Task: estimate the vdW-DF-cx result for a neutral vacant Al site (VAl) (site 2 of 5) in intermetallic Y₂CuAl₇ [P4mm, No. 99] (30-atom cell).
Answer: DOS near EF (about ±0.4 eV) 0.331 states/eV per atom

Q: What does r²SCAN give for intermetallic Zr₄NiAg [P4/mcc, No. 124]?
A: The cell volume per atom is 19.9 Å^3/atom.

Task: estimate the r2SCAN+D3(BJ) result for the (001) surface of Ti2AlO5 [Cmcm] (4.8 Å film).
Answer: work function 3.36 eV

Q: What does GGA-PBEsol give for the intermetallic CaNi₂In₂(010) surface [C2/m, No. 12] (11.9 Å film)?
A: The DOS near EF (about ±0.2 eV) is 0.712 states/eV per atom.

Q: What does GGA-PBEsol give for iron platinum palladium silicide (Fe₂PtPdSi₂) [P4mm, No. 99]?
A: The DOS near EF (about ±0.4 eV) is 0.666 states/eV per atom, the spin polarization near the Fermi level is -64.47 % and the maximum site-projected spin moment is 1.779 μB.

Q: What does r2SCAN+SOC give for the (101) surface of W5RuPt4 [P4/mmm] (10.8 Å film) (remark: doubtful: it includes the strain energy of another functional's geometry)?
A: The surface energy γ is 3.05 J/m2.

Q: What does HSE06 give for Bi substituting for Cd in LiCd2GaS4 [I-42m] (1 in 8)?
A: The theoretical maximum gap around the Fermi energy is 2.085 eV, the theoretical E_gap (HOMO-LUMO) is 0.337 eV, the total spin moment ms of the cell is 1 μB and the maximum site-projected spin moment is 0.313 μB.

Q: What does MACE-MPA-0 (machine-learned potential) give for intermetallic TiIrRhAl [Imm2, No. 44]?
A: The cell volume per atom is 14.4 Å^3/atom.